First-principles data

compound  symmetry  method  elongation of the crystal's equilibrium form  flatness of the minimum-surface-energy crystal shape  Wulff area fraction of the main facet family [%]  weighted surface energy γ̄ (Wulff shape) [J/m²]  formation energy of a 5 nm nanoparticle [eV/atom]  Wulff crystal sphericity
Bi₂CuZr₆  No. 189  DFT-r2SCAN  1.12  1  37  1.50  -0.109  0.96
Tb3Dy2Se6  C2/m  r2SCAN+rVV10  1  1.009  64  0.72  -2.014  0.82
Ru₄Sc₁₁  No. 225  DFT-r2SCAN  1  1  40  1.514  -0.181  0.97
D019 Ti3In  P63/mmc  DFT-r2SCAN  1.06  1  47  1.86  0.086  0.95